Computed values

crystal; symmetry; method; remark; result
Y5RuRh4H30; C2/m; DFT (r2SCAN); the magnetic order is undecided; "maximum local magnetic moment 0.47 μ_B; volume magnetization μ0M 0.03 T; unsigned degree of spin polarisation at EF 61 %; energy gain of the FM state over the most stable alternative spin configuration 0.0 meV per magnetic atom"
PdGeO4; P21/c; DFT (r2SCAN); -; bulk modulus K 223 GPa